RPBE predicts that Al diffusion along the Σ7 (111) twist grain boundary in fcc Cu (remark: the same calculation in r2SCAN missed its lab check) has a migration barrier of the pair of substitutional Al and a vacancy on Cu sites (along [3-2-1]) of 0.71 eV and a migration barrier of the pair of substitutional Al and a vacancy on Cu sites (along [14-5]) of 0.71 eV.